Within HSE06, MgAs4O8 [P-1] is found to have an onset of strong absorption (10 per μm) of 4.014 eV, a reflectance at 589 nm of 10.28 %, a refractive index at 589 nm of 1.944, an extinction coefficient at 589 nm of 0.000, a refractive index at 193 nm of 2.145 and an extinction coefficient at 193 nm of 0.525.

magnesium telluride (MgTe) [No. 225] (+0.5% axial strain in the [001] direction) was studied in GGA-PBEsol, where its onset of strong absorption (10 per μm) equals 2.447 eV, its reflectance at 589 nm equals 33.46 %, its refractive index at 589 nm equals 3.744, its extinction coefficient at 589 nm equals 0.009, its refractive index at 193 nm equals 1.143 and its extinction coefficient at 193 nm equals 2.705.

Within r²SCAN, MgBi2O6 [No. 136] (under biaxial strain of -1% in the (001) plane) is found to have an onset of strong absorption (10 per μm) of 2.210 eV, a reflectance at 589 nm of 19.91 %, a refractive index at 589 nm of 2.541, an extinction coefficient at 589 nm of 0.391, a refractive index at 193 nm of 1.819 and an extinction coefficient at 193 nm of 0.690.

Mg6TiO8 [No. 225] was studied in HSE06, where its onset of strong absorption (10 per μm) equals 5.617 eV, its reflectance at 589 nm equals 7.768 %, its refractive index at 589 nm equals 1.773, its extinction coefficient at 589 nm equals 0.000, its refractive index at 193 nm equals 2.079 and its extinction coefficient at 193 nm equals 0.135.

Within HSE06, BaSrTl2I6 [R3] (+3% uniaxial strain along [0001]) is found to have an onset of strong absorption (10 per μm) of 4.522 eV, a reflectance at 589 nm of 11.19 %, a refractive index at 589 nm of 2.006, an extinction coefficient at 589 nm of 0.000, a refractive index at 193 nm of 1.704 and an extinction coefficient at 193 nm of 1.565.

CdSnBr6 [No. 148] was studied in r²SCAN, where its onset of strong absorption (10 per μm) equals 2.232 eV, its reflectance at 589 nm equals 20.10 %, its refractive index at 589 nm equals 2.572, its extinction coefficient at 589 nm equals 0.343, its refractive index at 193 nm equals 2.085 and its extinction coefficient at 193 nm equals 1.022.

Within GGA-PBEsol, RuCu2O2F4 [No. 12] (lattice fixed to that of RuAg2O2F4) is found to have an onset of strong absorption (10 per μm) of 0.784 eV, a reflectance at 589 nm of 81.35 %, a refractive index at 589 nm of 0.202, an extinction coefficient at 589 nm of 1.701, a refractive index at 193 nm of 1.635 and an extinction coefficient at 193 nm of 0.492.

Within r²SCAN, AlB2As3 [No. 186] is found to have an onset of strong absorption (10 per μm) of 2.903 eV, a reflectance at 589 nm of 30.93 %, a refractive index at 589 nm of 3.504, an extinction coefficient at 589 nm of 0.079, a refractive index at 193 nm of 1.875 and an extinction coefficient at 193 nm of 3.156.

Within revM06, anatase titania (-1.5% axial strain in the [100] direction) is found to have an onset of strong absorption (10 per μm) of 6.230 eV, a reflectance at 589 nm of 12.74 %, a refractive index at 589 nm of 2.110, an extinction coefficient at 589 nm of 0.000, a refractive index at 193 nm of 2.948 and an extinction coefficient at 193 nm of 0.281. In the lab, unstrained TiO2 (anatase, I41/amd) shows a refractive index of 2.6 (at 589 nm, single value).

Within GGA-PBEsol, In4Al2P3As3 [No. 156] is found to have an onset of strong absorption (10 per μm) of 2.193 eV, a reflectance at 589 nm of 36.22 %, a refractive index at 589 nm of 3.982, an extinction coefficient at 589 nm of 0.391, a refractive index at 193 nm of 1.098 and an extinction coefficient at 193 nm of 2.446.

ordered Sn0.25Ge0.5Si0.25S2 [No. 81] (lattice fixed to that of SnGe2SiSe8) was studied in GGA-PBEsol, where its onset of strong absorption (10 per μm) equals 2.494 eV, its reflectance at 589 nm equals 24.04 %, its refractive index at 589 nm equals 2.924, its extinction coefficient at 589 nm equals 0.001, its refractive index at 193 nm equals 1.789 and its extinction coefficient at 193 nm equals 1.831.

Within revTPSS, ordered Sc0.125In0.75Ga0.125N [No. 156] is found to have an onset of strong absorption (10 per μm) of 2.071 eV, a reflectance at 589 nm of 22.53 %, a refractive index at 589 nm of 2.710, an extinction coefficient at 589 nm of 0.480, a refractive index at 193 nm of 1.968 and an extinction coefficient at 193 nm of 1.330.

Te2O2SeS [Pm] (+2% biaxial strain in the (001) plane) was studied in r²SCAN+D3(BJ), where its onset of strong absorption (10 per μm) equals 2.382 eV, its reflectance at 589 nm equals 34.55 %, its refractive index at 589 nm equals 3.836, its extinction coefficient at 589 nm equals 0.239, its refractive index at 193 nm equals 1.074 and its extinction coefficient at 193 nm equals 1.716.

K2AuCuTe2 [No. 12] was studied in r²SCAN, where its onset of strong absorption (10 per μm) equals 1.817 eV, its reflectance at 589 nm equals 26.68 %, its refractive index at 589 nm equals 2.620, its extinction coefficient at 589 nm equals 1.090, its refractive index at 193 nm equals 1.233 and its extinction coefficient at 193 nm equals 1.361.

Ge2SiN4 [No. 122] (+2% axial strain in the [001] direction) was studied in HSE06, where its onset of strong absorption (10 per μm) equals 5.938 eV, its reflectance at 589 nm equals 12.88 %, its refractive index at 589 nm equals 2.120, its extinction coefficient at 589 nm equals 0.000, its refractive index at 193 nm equals 2.657 and its extinction coefficient at 193 nm equals 0.264.

IrBO3 [R-3c] was studied in MGGAC, where its onset of strong absorption (10 per μm) equals 3.259 eV, its reflectance at 589 nm equals 16.24 %, its refractive index at 589 nm equals 2.350, its extinction coefficient at 589 nm equals 0.000, its refractive index at 193 nm equals 2.499 and its extinction coefficient at 193 nm equals 0.323.